one-shot HSE06 on r2SCAN+rVV10 orbitals and geometries gives a free-standing (011) film of 8 cation layers cut from monoclinic (P21/c) ZrO2 (with 1 × (3 O replaced by 2 N) on each face per 38 Å² cell) (remark: not checked against measurements) a Δ(E$_{vac}$ − E$_{VBM}$) relative to the bare film (bulk VBM, mean of the two faces) of -0.97 eV. one-shot HSE06 on r2SCAN+rVV10 orbitals and geometries predicts that a free-standing (110) film of 8 cation layers cut from monoclinic (P21/c) Hf0.5Zr0.5O2 (Hf and Zr in alternate planes, with 3 HCl taken up on each face per 38 Å² cell) (remark: not checked against measurements; sensitive to the arrangement of H) has a Δ(E$_{vac}$ − E$_{VBM}$) relative to the bare film (bulk VBM, mean of the two faces) of 2.70 eV. one-shot HSE06 on r2SCAN+rVV10 orbitals and geometries gives a free-standing (101) film of 8 cation layers cut from polar orthorhombic (Pca21) HfO2 (polar axis c, with 3 H2O taken up on each face per 36 Å² cell) (remark: not checked against measurements; the bare film is only metastable; it may have no barrier to the lower form; sensitive to the arrangement of H; only metastable) a Δ(E$_{vac}$ − E$_{VBM}$) relative to the bare film (bulk VBM, mean of the two faces) of -0.51 eV.